{"formula": "MgNaAgSnS4", "sg": "#82", "xc": "DFT-PBEsol", "shear modulus (Hill average) [GPa]": 11.63, "Young's modulus (Hill average) [GPa]": 32.21, "elastic constant C11 [GPa]": 56.83, "elastic constant C12 [GPa]": 43.32, "elastic constant C13 [GPa]": 41.54, "elastic constant C33 [GPa]": 53.80}
{"formula": "RbKAu2SeS", "sg": "Amm2", "xc": "PET-MAD-S 1.6 (machine-learned potential)", "shear modulus (Hill average) [GPa]": 7.09, "Young's modulus (Hill average) [GPa]": 18.54, "Poisson's ratio (Hill average)": 0.308, "longitudinal speed of sound in a polycrystal [km/s]": 2.118, "transverse speed of sound in a polycrystal [km/s]": 1.116, "elastic Debye temperature [K]": 118.8}
{"formula": "ordered Cd0.6Hg0.4S0.4Te0.6", "sg": "#44", "xc": "PET-MAD-S 1.6+D3(BJ) (machine-learned potential)", "shear modulus (Hill average) [GPa]": 14.04, "Young's modulus (Hill average) [GPa]": 38.26, "Poisson's ratio (Hill average)": 0.363, "longitudinal speed of sound in a polycrystal [km/s]": 3.179, "transverse speed of sound in a polycrystal [km/s]": 1.475, "elastic Debye temperature [K]": 158.3}
{"formula": "LiAgIn2S4", "sg": "#82", "xc": "PET-OMat-S (machine-learned potential)", "shear modulus (Hill average) [GPa]": 16.88, "Young's modulus (Hill average) [GPa]": 44.76, "elastic constant C11 [GPa]": 55.67, "elastic constant C12 [GPa]": 35.26, "elastic constant C13 [GPa]": 36.50, "elastic constant C33 [GPa]": 57.14}
{"formula": "Ba2Cu2HfSe5", "sg": "C2/m", "xc": "MACE-MPA-0 (machine-learned potential)", "shear modulus (Hill average) [GPa]": 21.92, "Young's modulus (Hill average) [GPa]": 56.52, "highest zone-centre vibration of the computed cell [cm⁻¹]": 184.8, "Poisson's ratio (Hill average)": 0.289, "longitudinal speed of sound in a polycrystal [km/s]": 3.436, "transverse speed of sound in a polycrystal [km/s]": 1.870}
{"formula": "SrScAgTe3", "sg": "#63", "xc": "DFT-PBEsol", "shear modulus (Hill average) [GPa]": 20.16, "Young's modulus (Hill average) [GPa]": 52.46, "Poisson's ratio (Hill average)": 0.301, "longitudinal speed of sound in a polycrystal [km/s]": 3.382, "transverse speed of sound in a polycrystal [km/s]": 1.804}
{"formula": "Hf2Si3C5", "sg": "#44", "xc": "DFT-PBEsol", "shear modulus (Hill average) [GPa]": 130.3, "Young's modulus (Hill average) [GPa]": 322.3, "Poisson's ratio (Hill average)": 0.236, "longitudinal speed of sound in a polycrystal [km/s]": 7.105, "transverse speed of sound in a polycrystal [km/s]": 4.174, "elastic Debye temperature [K]": 617.0}
{"formula": "Ti6NbMoGe4", "sg": "#12", "xc": "PET-OMat-S (machine-learned potential)", "shear modulus (Hill average) [GPa]": 48.20, "Young's modulus (Hill average) [GPa]": 129.2, "Poisson's ratio (Hill average)": 0.340, "longitudinal speed of sound in a polycrystal [km/s]": 5.473, "transverse speed of sound in a polycrystal [km/s]": 2.696, "elastic Debye temperature [K]": 357.7}
{"formula": "Mo4AlSiN2", "sg": "#187", "xc": "PET-MAD-S 1.6 (machine-learned potential)", "remark": "doubtful: the cell is unstable against strain in DFT", "shear modulus (Hill average) [GPa]": 127.7, "Young's modulus (Hill average) [GPa]": 319.2, "elastic constant C11 [GPa]": 358.8, "elastic constant C12 [GPa]": 149.2, "elastic constant C13 [GPa]": 98.67, "elastic constant C33 [GPa]": 509.7}
{"formula": "Cd4Hg2Se2TeS3", "sg": "#5", "xc": "Stillinger-Weber (force field)", "shear modulus (Hill average) [GPa]": 27.98, "Young's modulus (Hill average) [GPa]": 71.88, "highest zone-centre vibration of the computed cell [cm⁻¹]": 356.3, "energy of mixing from Cd2HgSeTe2 and Cd2HgSeS2 in the Imm2 structure [meV/atom]": 17.82, "Poisson's ratio (Hill average)": 0.285, "longitudinal speed of sound in a polycrystal [km/s]": 3.857}
{"formula": "SnZnS2", "sg": "#164", "xc": "PET-MAD-S 1.6 (machine-learned potential)", "shear modulus (Hill average) [GPa]": 22.24, "Young's modulus (Hill average) [GPa]": 60.52, "elastic constant C11 [GPa]": 106.3, "elastic constant C12 [GPa]": 45.98, "elastic constant C13 [GPa]": 49.01, "elastic constant C33 [GPa]": 163.5}
{"formula": "CrFeCoSn", "sg": "#216", "xc": "PET-OMat-S (machine-learned potential)", "shear modulus (Hill average) [GPa]": 36.95, "Young's modulus (Hill average) [GPa]": 101.7, "elastic constant C11 [GPa]": 156.8, "elastic constant C12 [GPa]": 128.0, "elastic constant C44 [GPa]": 67.94, "Poisson's ratio (Hill average)": 0.377}
{"formula": "In5AlAs3Bi3", "sg": "#156", "xc": "PET-MAD-S 1.6 (machine-learned potential)", "shear modulus (Hill average) [GPa]": 21.37, "Young's modulus (Hill average) [GPa]": 55.36, "elastic constant C11 [GPa]": 76.44, "elastic constant C12 [GPa]": 30.76, "elastic constant C13 [GPa]": 26.76, "elastic constant C33 [GPa]": 83.93}
{"formula": "TiAuAl", "sg": "F-43m", "xc": "DFT (LDA)", "shear modulus (Hill average) [GPa]": 61.64, "Young's modulus (Hill average) [GPa]": 161.3, "elastic constant C11 [GPa]": 199.2, "elastic constant C12 [GPa]": 110.6, "elastic constant C44 [GPa]": 76.90}
{"formula": "HgTl", "sg": "Pm-3m", "xc": "PET-OMAD-S (machine-learned potential)", "shear modulus (Hill average) [GPa]": 2.78, "Young's modulus (Hill average) [GPa]": 8.11, "elastic constant C11 [GPa]": 32.70, "elastic constant C12 [GPa]": 31.81, "elastic constant C44 [GPa]": 7.29, "Poisson's ratio (Hill average)": 0.458}
{"formula": "Ta5VN6", "sg": "#174", "xc": "PET-OMAD-S (machine-learned potential)", "shear modulus (Hill average) [GPa]": 175.7, "Young's modulus (Hill average) [GPa]": 439.9, "elastic constant C11 [GPa]": 490.6, "elastic constant C12 [GPa]": 218.1, "elastic constant C13 [GPa]": 152.1, "elastic constant C33 [GPa]": 640.9}
{"formula": "ScIrAg6", "sg": "#225", "xc": "DFT-PBEsol", "shear modulus (Hill average) [GPa]": 24.70, "Young's modulus (Hill average) [GPa]": 69.86, "elastic constant C11 [GPa]": 142.6, "elastic constant C12 [GPa]": 132.3, "elastic constant C44 [GPa]": 59.89, "Poisson's ratio (Hill average)": 0.414}
{"formula": "BeInAlTe3Se", "sg": "#1", "xc": "DFT-PBEsol", "shear modulus (Hill average) [GPa]": 20.98, "Young's modulus (Hill average) [GPa]": 52.92, "highest zone-centre vibration of the computed cell [cm⁻¹]": 466.3, "energy of mixing from BeInAlSe4 and BeInAlTe4 in the I-4 structure [meV/atom]": 9.056, "Poisson's ratio (Hill average)": 0.261, "longitudinal speed of sound in a polycrystal [km/s]": 3.561}
{"formula": "Ba2GaSbO6", "sg": "#225", "xc": "MACE-MPA-0+D3(BJ) (machine-learned potential)", "shear modulus (Hill average) [GPa]": 80.40, "Young's modulus (Hill average) [GPa]": 203.2, "elastic constant C11 [GPa]": 213.8, "elastic constant C12 [GPa]": 108.0, "elastic constant C44 [GPa]": 106.5, "Poisson's ratio (Hill average)": 0.264}
{"formula": "SrCaNCl", "sg": "#160", "xc": "DFT-PBEsol", "shear modulus (Hill average) [GPa]": 35.68, "Young's modulus (Hill average) [GPa]": 88.83, "energy relative to the P63mc structure [meV/atom]": -4.59, "Poisson's ratio (Hill average)": 0.245, "longitudinal speed of sound in a polycrystal [km/s]": 5.404}
{"formula": "Zr2VMo", "sg": "Fm-3m", "xc": "MACE-MPA-0 (machine-learned potential)", "remark": "not the ground state", "shear modulus (Hill average) [GPa]": 22.18, "Young's modulus (Hill average) [GPa]": 62.83, "elastic constant C11 [GPa]": 185.7, "elastic constant C12 [GPa]": 95.13, "elastic constant C44 [GPa]": 13.15, "Poisson's ratio (Hill average)": 0.416}
{"formula": "Cd3HgZn2TeSe5", "sg": "Cm", "xc": "PET-OMat-S (machine-learned potential)", "shear modulus (Hill average) [GPa]": 17.58, "Young's modulus (Hill average) [GPa]": 46.62, "highest zone-centre vibration of the computed cell [cm⁻¹]": 196.3, "energy of mixing from Cd3HgZn2Te6 and Cd3HgZn2Se6 in the Cm structure [meV/atom]": 5.578, "Poisson's ratio (Hill average)": 0.326, "longitudinal speed of sound in a polycrystal [km/s]": 3.455}
{"formula": "H6O2ICl", "sg": "#160", "xc": "SevenNet-l3i5+D3(BJ) (machine-learned potential)", "shear modulus (Hill average) [GPa]": 5.97, "Young's modulus (Hill average) [GPa]": 15.55, "elastic constant C11 [GPa]": 31.92, "elastic constant C12 [GPa]": 14.98, "elastic constant C13 [GPa]": 9.35, "elastic constant C33 [GPa]": 10.64}
{"formula": "Al4Se3SCl4", "sg": "#1", "xc": "MACE-MPA-0+D3(BJ) (machine-learned potential)", "shear modulus (Hill average) [GPa]": 10.58, "Young's modulus (Hill average) [GPa]": 26.83, "highest zone-centre vibration of the computed cell [cm⁻¹]": 527.1, "energy of mixing from AlSCl and AlSeCl in the C2/m structure [meV/atom]": 0.084, "Poisson's ratio (Hill average)": 0.268}
{"formula": "Co3Al2B2", "sg": "Cmmm", "xc": "PET-OMat-S (machine-learned potential)", "shear modulus (Hill average) [GPa]": 93.31, "Young's modulus (Hill average) [GPa]": 240.5, "Poisson's ratio (Hill average)": 0.289, "longitudinal speed of sound in a polycrystal [km/s]": 7.178, "transverse speed of sound in a polycrystal [km/s]": 3.912, "elastic Debye temperature [K]": 606.7}
{"formula": "InGa5As6", "sg": "#156", "xc": "DFT-PBEsol", "shear modulus (Hill average) [GPa]": 37.84, "Young's modulus (Hill average) [GPa]": 94.99, "elastic constant C11 [GPa]": 120.6, "elastic constant C12 [GPa]": 40.33, "elastic constant C13 [GPa]": 31.96, "elastic constant C33 [GPa]": 131.7}
{"formula": "ordered Ga0.75Al0.25As0.25Sb0.75", "sg": "#25", "xc": "DFT-PBEsol", "shear modulus (Hill average) [GPa]": 33.14, "Young's modulus (Hill average) [GPa]": 83.13, "Poisson's ratio (Hill average)": 0.254, "Vickers hardness (empirical estimate) [GPa]": 5.005, "longitudinal speed of sound in a polycrystal [km/s]": 4.402}
{"formula": "Be4Te3O", "sg": "P-43m", "xc": "GFN1-xTB (tight binding)", "shear modulus (Hill average) [GPa]": 52.46, "Young's modulus (Hill average) [GPa]": 129.0, "elastic constant C11 [GPa]": 135.8, "elastic constant C12 [GPa]": 51.11, "elastic constant C44 [GPa]": 60.53, "Poisson's ratio (Hill average)": 0.229}
{"formula": "CaY3Au4Li4", "sg": "Cm", "xc": "PET-MAD-S 1.6 (machine-learned potential)", "shear modulus (Hill average) [GPa]": 14.41, "Young's modulus (Hill average) [GPa]": 39.73, "highest zone-centre vibration of the computed cell [cm⁻¹]": 396.5, "energy of mixing from CaAuLi and YAuLi in the Imm2 structure [meV/atom]": -1.385, "Poisson's ratio (Hill average)": 0.379, "longitudinal speed of sound in a polycrystal [km/s]": 3.148}
{"formula": "ordered RuAl0.25Ga0.75", "sg": "#229", "xc": "PET-OMAD-S (machine-learned potential)", "shear modulus (Hill average) [GPa]": 92.42, "Young's modulus (Hill average) [GPa]": 241.4, "highest zone-centre vibration of the computed cell [cm⁻¹]": 321.4, "energy of mixing from RuAl and RuGa in the Pm-3m structure [meV/atom]": -3.296, "Poisson's ratio (Hill average)": 0.306, "longitudinal speed of sound in a polycrystal [km/s]": 5.748}
{"formula": "Lu4Pt4AlGa", "sg": "C2/m", "xc": "MACE-MPA-0 (machine-learned potential)", "shear modulus (Hill average) [GPa]": 38.66, "Young's modulus (Hill average) [GPa]": 104.7, "highest zone-centre vibration of the computed cell [cm⁻¹]": 347.4, "energy of mixing from Lu2Pt2Al and Lu2Pt2Ga in the Immm structure [meV/atom]": -3.374, "Poisson's ratio (Hill average)": 0.354, "longitudinal speed of sound in a polycrystal [km/s]": 3.611}
{"formula": "ordered In0.5Ga0.5S0.5Se0.5", "sg": "#160", "xc": "MACE-MPA-0+D3(BJ) (machine-learned potential)", "shear modulus (Hill average) [GPa]": 21.62, "Young's modulus (Hill average) [GPa]": 54.21, "elastic constant C11 [GPa]": 80.88, "elastic constant C12 [GPa]": 28.58, "elastic constant C13 [GPa]": 14.04, "elastic constant C33 [GPa]": 61.64}